fluorinated monoclinic HfO2(-111), with 18.3 F per nm², after adding 3.1 HF per nm², one impact of a neutral 25 eV Ar atom, incident along the normal, aimed at a point 0.1 Å from the highest Hf atom, on a line that passes 0.82 Å from F 1.7 Å above the top and 0.10 Å from Hf at the top, slab at 0 K, depths below the host's highest atom, negative above it by r2SCAN molecular dynamics (remark: the total energy wasn't well conserved; one trajectory, not a mean) -> kinetic energy of the projectile (at 1.2 fs) 25.01 eV, kinetic energy of the projectile (at 7.1 fs) 24.86 eV, kinetic energy of the projectile (at 13 fs) 23.32 eV, kinetic energy of the projectile (at 20.4 fs) 14.65 eV, kinetic energy of the projectile (at 29.5 fs) 9.77 eV, kinetic energy of the projectile (at 39.8 fs) 5.52 eV
reaction [Pt(NH<sub>2</sub>OH)(H<sub>2</sub>O)<sub>3</sub>]²⁺ ⇌ [Pt(NH<sub>2</sub>OH)(OH)(H<sub>2</sub>O)<sub>2</sub>]⁺ + H⁺ in aqueous solution, ligand, in any protonation state: hydroxylamine by PBE0-D3(BJ)/SMD//B3LYP-D4 with 12 explicit outer waters (remark: the same calculation in ωB97M-V/SMD missed its lab check; the method's mean absolute error on like measurements is 2.2 log units) -> pKa at 25 °C 0.3
substitutional Ti on the Ni site at the Σ7(321)[-111] symmetric tilt grain boundary in CsCl-type NiAl, 1.09 solute atoms per nm² by r²SCAN (remark: not checked against measurements) -> segregation energy from the same sort of site in bulk NiAl (negative if bound) (most stable site) -1.19 eV
oxidation of the Ga–P bond in the GaP cluster model Ga(OH)<sub>2</sub>(H<sub>2</sub>O)-PH<sub>2</sub> by Br<sub>2</sub> in aqueous solution, 3 further explicit waters, etchant at 1 mol/L, multistep oxidation by ωB97M-V/C-PCM//B3LYP-D4 (remark: this method missed its lab check; no saddle was found, so a constrained structure stands in for it; includes the metal's uptake of water; the metal may hold too few waters) -> Gibbs energy of the second transition state relative to the separated reactants (Ga-P breaks, 25 °C) -165.3 kJ/mol
F-43m GaSb containing 2.7×10²⁰ cm⁻³ of Se_Sb defects (1.56% of Sb sites), periodic array of neutral dopants, at the undoped r2SCAN+rVV10 lattice by r²SCAN (remark: not checked against measurements) -> change from spin-orbit coupling in the Fermi level's depth in the band (undoped host with as many electrons in rigid bands) -0.004 eV
bare GaAs(110), band of the antisymmetric C-H stretch of CH3 bonded to Si (6 modes per cell) at the reacting site after the step SiMe3(NMe2) → SiMe3* + NMe2*, 1.4 nm² cell by PBEsol (remark: not checked against measurements; the product may have lower forms) -> infrared intensity (per cell, field normal to the surface) 5.7 km/mol
amorphous Ga-Zn oxide (Ga:Zn = 1:5), O atom (neighbours Ga at 1.82 Å (which has 4 O), Zn at 1.94 Å (4 O), Zn at 1.96 Å (4 O)), defect-free, quenched sample 7, 1 eV broadening, energy scale calibrated to ZnO's measured peak by r2SCAN with half a core hole (remark: such values missed their lab check; a learned potential made the glass) -> onset of the O K-edge absorption (where the cross-section reaches 0.25 Mb) 532.07 eV, centroid of the O K-edge absorption (over 528 to 548 eV) 538.92 eV, peak energy of the O K-edge absorption (1st of 3 peaks) 534.3 eV, peak energy of the O K-edge absorption (2nd of 3 peaks) 537.1 eV, peak energy of the O K-edge absorption (3rd of 3 peaks) 545.7 eV
gaseous NbF4(OiPr), name: tetrafluoro(isopropoxo)niobium by r2SCAN-D4//ωB97X-D3(BJ) (remark: not checked against measurements; the ion is at best metastable) -> adiabatic ionization energy 9.87 eV
θ-Al2O3 in C2/m, Mg on Al's site next to Si on Al's site, charge -1, spin 1/2, on the Al site with 4 O at a mean 1.77 Å and the Al site with 6 O at a mean 1.93 Å, about C1 symmetry, nucleus: Si with 4 O at 1.68 to 1.77 Å, part of the defect and with the most spin by DD-PBE0 on HSE06 geometries (remark: this charge is never the stable one) -> net spin on the atom (in its Voronoi cell) 0.383 electrons
gallium on the aluminum site near the interface of Al<sub>2</sub>O<sub>3</sub> on cation-terminated In<sub>0.5</sub>Ga<sub>0.5</sub>As(001), 6.0 Å into the amorphous Al2O3 from interface 2, the lower cation-terminated (001) face of In0.5Ga0.5As against Al2O3, at a site bonded to 5 O by HSE06 (remark: one site in one model; shallow levels aren't counted) -> stable charge across the gap of In0.5Ga0.5As 0.00 e
zero-bias junction of w-Al<sub>0.86</sub>B<sub>0.14</sub>N(0001) with Ti-terminated TiN(111) on both sides, 8 cation planes thick, ordered alloy with zigzag chains of the rarer cation, rock-salt TiN strained to fit the film, single domain, at the interface that the polarization points away from by r2SCAN+rVV10 (remark: not checked against measurements; an interface reacted) -> areal density of contacts from the film's N to the electrode's Ti 23.3 per nm², shortest length of contacts from the film's N to the electrode's Ti 2.12 Å, mean length of contacts from the film's N to the electrode's Ti 2.34 Å, areal density of contacts from the film's Al to the electrode's Ti 21.5 per nm², shortest length of contacts from the film's Al to the electrode's Ti 2.61 Å, mean length of contacts from the film's Al to the electrode's Ti 2.92 Å
reaction MoCp2Cl2* + H* → MoCpCl2* + CpH* on Mo(110) precovered with 11.4 H per nm², 1.75 nm² cell by rev-vdW-DF2 (remark: this method missed its lab check on clean surfaces' barriers; the clean surface was searched harder than the layer; only an estimate, as no saddle converged; it binds differently on the clean surface; the clean surface's cell may differ in width; the clean surface's value is doubtful) -> energy of the transition state less that on the clean surface, both relative to the gas 0.88 eV
reaction Al(CH3CH(CH2)CH3)I* → Al(CH3CH(CH2)CH3)* + I* on Al/Cu-terminated η2-CuAl(001) (axes b < c < a) by optB88-vdW//rev-vdW-DF2 (remark: this method puts whole depositions too far uphill) -> reaction energy (each species adsorbed separately) -0.09 eV
baddeleyite (ZrO<sub>2</sub>), complex formed by a Nb atom occupying a Zr lattice site and a F interstitial (Nb<sub>Zr</sub>–F<sub>i</sub>), charge +1, spin 1/2, about C1 symmetry, nucleus: O with 1 F at 2.11 Å, 3 Zr at 2.20 to 2.25 Å and 1 O at 2.25 Å, with the most spin by DD-PBE0 on HSE06 geometries (remark: a lower, rearranged state exists) -> isotropic ¹⁷O hyperfine coupling a -57.3 MHz, axial ¹⁷O hyperfine coupling b (A∥ = a + 2b) -115 MHz, quadrupole coupling eQVzz/h of ¹⁷O -11.5 MHz, net spin on the atom (in its Voronoi cell) 0.719 electrons
In interstitial near the amorphous HfO<sub>2</sub>/amorphous InGaZn<sub>4</sub>O<sub>7</sub> interface, 2.7 Å into the amorphous HfO2 from interface 1, bonded to 5 O at charge +3, bonded to 2 Hf + 3 O at charge +1 by HISS (remark: one site in one model; one charge is only metastable; not converged with the cell's size; the same calculation in HSE06 missed its lab check) -> transition level above valence band of amorphous InGaZn4O7 (+3/+2) 5.47 eV, transition level above valence band of amorphous InGaZn4O7 (+3/+1) 4.34 eV
amorphous In-Ga-O with In:Ga = 1:1, O atom (bonded to 3 Ga; 3.95 Å from the defect) at an O vacancy (charge +2; the missing O was bonded to 2 In and 2 Ga; nearest metals Ga at 2.0 Å, Ga at 2.1 Å, In at 2.4 Å, In at 2.5 Å and Ga at 3.2 Å) by HSE06 on r2SCAN geometries (remark: such values missed their lab check; a learned potential made the glass) -> quadrupole coupling C_Q of ¹⁷O 5.99 MHz